r2SCAN+rVV10 predicts that atomic O adsorbed on bare Cu2O(111) (coverage 0.81 per nm²) (remark: the gap nearly closes, so it's sensitive to the cell and method; the surface is metastable, as it has a lower form; a bond of the surface opens) has a shortest O_ads–Cu_surf bond distance of 1.79 Å.

r2SCAN+rVV10 predicts that PO(OMe)3 adsorbed on bare Cu(111) (molecular adsorption, coverage 1.14 nm⁻²) has a shortest O_ads–Cu_surf bond distance of 2.08 Å, a largest change in C-O bond length on adsorption of 0.014 Å and a largest change in P-O bond length on adsorption of 0.013 Å.